With RPBE on rescaled PBEsol geometries, we obtain for a foreign Ru atom on the (111) crystal face of iridium in Fm3̄m (Ru dopant occupying a surface Ir lattice site in the middle of the terrace, one dopant per 8.1 Å step length, non-reconstructed (332) vicinal slab, 12.5 Å terraces, close-packed B-step with a triangular microfacet) an atomic magnetic moment of ruthenium of 0.0 μ_B.